Calculated properties

amorphous In-Zn-O with In:Zn = 1:1, O atom (bonded to 3 In; 2.89 Å from the defect) at interstitial H (charge -1; as a hydroxyl; nearest metals Zn at 2.0 Å, In at 2.4 Å, In at 2.7 Å, In at 2.7 Å and In at 3.0 Å) / HSE06 on r2SCAN geometries (remark: such values missed their lab check; a learned potential made the glass; metals trap two of the electrons, and in HSE06 such forms are almost never as stable as charge +1) / ¹⁷O quadrupole coupling constant (C_Q) 5.49 MHz
formation of the CO⁺/RhI(CO)<sub>2</sub>⁻ ion pair in electron collisions with free RhI(CO)<sub>3</sub> molecules / B2GP-PLYP-D3(BJ)//ωB97X-D3(BJ) (remark: not checked against measurements) / 0 K thermochemical threshold energy 13.00 eV
free-standing Hf<sub>0.5</sub>Zr<sub>0.5</sub>O<sub>2</sub> slab (parent phase: polar orthorhombic Pca21, orientation: (011), cation layers: 8), polar axis c, Hf and Zr in alternate planes, with 1 H2O taken up on each face per 37 Å² cell / r2SCAN+rVV10 (remark: not checked against measurements; it may have no barrier to the lower form; only metastable) / mean bond distance from O to its 2 nearest-neighbor cations at the surface the polarization points away from 2.03 Å / average net Bader charge of O with 2 cation neighbors at the P− surface -1.27 e / mean bond distance from O to its 3 nearest-neighbor cations at the surface the polarization points away from 2.09 Å / average net Bader charge of O with 3 cation neighbors at the P− surface -1.30 e / average length of the bond from OH to its 1 coordinating metal ion at the negative polar termination 1.95 Å / mean q<sub>Bader</sub> of OH bound to 1 cation (P− surface) -0.62 e
H-covered InP(001)-2×2, neutral Ga atom on In's site, one H on each dimer, 1.39 nm² cell / HSE06-D3(BJ)//r2SCAN+rVV10 (remark: r2SCAN+rVV10 missed its lab check) / segregation energy from the tenth atomic layer to the second atomic layer (negative if favourable) 0.06 eV / segregation energy from the tenth atomic layer to the fourth atomic layer (negative if favourable) -0.20 eV / segregation energy from the tenth atomic layer to the sixth atomic layer (negative if favourable) 0.00 eV / segregation energy from the tenth atomic layer to the eighth atomic layer (negative if favourable) -0.06 eV
clean (100)-oriented tungsten surface, one impact of a neutral 15 eV He atom, incident along the normal, on a line that passes 0.81 Å from W at the top and 1.67 Å from W 1.5 Å below the top, slab at 0 K / r2SCAN molecular dynamics (remark: one trajectory, not a mean) / kinetic energy of the retained atoms at the end of the 100 fs run 0.22 eV / ΔE<sub>pot</sub> at end of run (100 fs) 0.57 eV / E<sub>diss</sub> (damping into the surrounding solid, end of the 100 fs run) 0.03 eV
monoclinic HfO2 (P21/c), C on O's site next to interstitial H, on the O site with 4 Hf neighbours at a mean 2.20 Å, net spin 1 μB at charge -2 and 0 μB at charge -3 / HISS (remark: one charge is never the lowest (negative U); the pair isn't bound at some charges; the host also self-traps holes; from an extrapolated curve; such barriers missed their lab check, and real ones can be far lower) / classical hole-capture energy barrier from the crossing of the configuration-coordinate curves, initial charge -3 2.19 eV
Cl-atom loss on electron ionization of gaseous ReOCl (products: ReO⁺ + Cl + 2 e⁻) / r2SCAN-D4//ωB97X-D3(BJ) (remark: not checked against measurements; a ground state's spin is unsure) / 0 K thermochemical threshold energy 13.31 eV
Al1 Re2 (I4/mmm), Al self-interstitial (Al<sub>i</sub>) / RPBE (remark: not checked against measurements) / effective formation energy at 300 °C and exact stoichiometry 7.04 eV
Si(100)-(2×1), with one NH2 and one H on each dimer, and every NH2 on the same side of the row, etch step (*Si)2(*SiH)Si(NH2) + H2O(g) + H2O(g) → (*Si)(*SiH)Si(NH2)(OH) + *SiH + H2O(g) (H2O breaking the Si-Si back bond, with a second H2O as the proton's relay), 1.18 nm² cell / HSE06-D3(BJ)//r2SCAN+rVV10 (remark: r2SCAN+rVV10 missed its lab check on barriers) / ΔE‡ relative to the adsorbed reactants 1.95 eV / ΔE‡ measured from the separated reactants 0.85 eV / reverse barrier height measured from the adsorbed product state 1.54 eV
tetragonal ZrO<sub>2</sub>:Ge (P42/nmc, Ge at 6.25% of cations), clamped to the polar phase's (111) plane at +3% biaxial strain, in its own lowest orientation, one quasi-random Zr30Ge2O64 cell / DFT-PBEsol (remark: the same calculation in r2SCAN+rVV10 missed its lab check; the tetragonal cell is distorted, and is tetragonal only on average) / ε<sub>r</sub>^S (static, mean) 36.8 / clamped static out-of-plane κ for a fourfold axis about 55° to the film normal 28.9 / lowest principal low-frequency permittivity at constant strain, electronic plus ionic 21.2 / intermediate principal static dielectric constant at constant strain 32.3 / largest principal static relative permittivity ε^S 56.7
the reaction Al(hfac)(CH3)* → Al(CH3)* + hfac* on Rh(211), hfac: hexafluoroacetylacetonate / r2SCAN+rVV10//rev-vdW-DF2 (remark: this method puts whole depositions too far uphill; the slab's lower magnetic state isn't used) / ΔE<sub>r</sub> (each adsorbed species calculated separately) 0.77 eV
single Na atom on S-deficient freestanding monolayer 1T-HfS<sub>2</sub>, with a closest pair of S atoms removed from the top and bottom surfaces / r2SCAN+rVV10 (remark: not checked against measurements) / activation energy for penetration of the sheet from the site where it lands 2.55 eV / E<sub>b</sub> for penetration through the sheet, from the most stable site 2.57 eV
dissociation of adsorbed Ta(CH<sub>3</sub>OH)(CH<sub>3</sub>O)(NH) to adsorbed Ta(CH<sub>3</sub>O)(NH) and CH<sub>3</sub>OH on N-terminated ε-TaN(10-11) / harmonic transition-state theory on RPBE//rev-vdW-DF2 / log10 of the forward rate coefficient in s⁻¹ at 200 °C 10.5 / log10 of the forward rate coefficient in s⁻¹ at 300 °C 11.1 / log10 of the forward rate coefficient in s⁻¹ at 400 °C 11.6 / 300 °C reverse rate constant per site at unit coverages, log10(k/s⁻¹) 2.3
layered hexagonal (held flat) GaN with Li on 8.33% of the cation sites and Nb on 8.33% of the cation sites, stress-free, one quasi-random Ga40Li4Nb4N48 cell / DFT (LDA) (remark: not checked against measurements) / energy above the wurtzite phase 253.7 meV per formula unit
an adlayer of CHC on Si-terminated C54-TiSi2(111), 1.36 nm² cell / optB88-vdW//rev-vdW-DF2 (remark: not checked against measurements; the surface itself rearranges; a forced packing, past saturation) / average formation energy per adsorbed species at 12.5 per square nanometre, relative to CH<sub>4</sub> and H<sub>2</sub> in the gas phase 3.67 eV
hydrogen interstitial close to the amorphous Al<sub>2</sub>O<sub>3</sub>/amorphous In<sub>3</sub>GaZn<sub>2</sub>O<sub>8</sub> interface, 2.3 Å into the amorphous Al2O3 from interface 1, bonded to 1 O at charge +1, bonded to 1 Ga + 1 In at charge -1 / HISS (remark: one site in one model; one charge is only metastable; its depth differs with its charge; the same calculation in HSE06 missed its lab check) / +1/-1 trap level above the valence band edge of amorphous In<sub>3</sub>GaZn<sub>2</sub>O<sub>8</sub> 3.84 eV